Calculated properties

Compound	Space group	Case	Method	Remark	Result
(OH + H)/Si(100)-(2×1) (one pair per dimer, all OH on one side of the row)	-	surface O atom (bonded to Si, and to Hf of the adsorbate; level with the adsorbate-free surface's top heavy atom; one of 2 alike) beside the adsorbed product of the step O-H* + O-Hf(NEtMe)3* → (O)2Hf(NEtMe)2* + HNEtMe (earlier: Hf(NEtMe)4 binds at O-H and loses NEtMe as HNEtMe), coverage 0.85 per nm²	r2SCAN+rVV10	the product may have lower forms	d(O–Si) 1.64 Å; O–Hf bond length to the adsorbate 1.97 Å
β-Si3N4	P63/m	interstitial O next to interstitial O, charge -1, C1 symmetry	HSE06 at r2SCAN's lattice	-	length of the shortest O–Si bond at the defect center 1.589 Å; avg. O–Si separation (2 Si neighbours, O of the defect more distant from its closest Si) 1.660 Å; bond length r(N–N) in the defect center 1.358 Å
α-quartz SiO₂	P3₂21	zirconium–oxygen defect pair (Zr_{Si}–Oᵢ), charge -1, C1 symmetry	RPBE at r2SCAN's lattice	-	bond length r(O–Si) in the defect centre 1.798 Å